Computed values

RPBE predicts that interstitial H in MnP-type NiSi (Pnma) (in the lowest form on its migration path) (remark: not checked against measurements) has a lowest eigenvalue of the elastic dipole tensor (positive for lattice expansion) of 1.8 eV, a middle principal value of the elastic dipole tensor P_ij (positive = expands the crystal) of 4.0 eV and a P_1 (elastic dipole principal values ordered P_1 ≥ P_2 ≥ P_3, positive for dilatation of the crystal) of 4.2 eV.

ωB97M-V//ωB97X-D3(BJ) gives the gas-phase dissociation GeMe3(tBu)⁺ → GeMe2(tBu)⁺ + CH3 (remark: not checked against measurements) a 0 K dissociation energy of 1.56 eV.

HSE06 gives interstitial H in amorphous Ga-Zn oxide (Ga:Zn = 5:1) (remark: a learned potential made the glass; not checked against measurements) a σ(E_m,min) over sites, proton hop to another O, q = +1 of 0.22 eV, a standard deviation among sites of the lowest barrier to a single H jump between cations, q = -1 of 0.34 eV and a standard deviation across sites of the minimum activation energy for a single hop of H from a metal to a hydroxyl, in the -1 charge state of 0.34 eV.

r2SCAN predicts that interstitial Pb in a-SiCN:H with 39 at.% H (charge +1, mean over cells' lowest sites) (remark: the glass is a bond-switching model; charge or spin leaves the guest in some cells) has a Bader charge of Pb of 0.77 e and a total spin magnetic moment of 1 μ_B.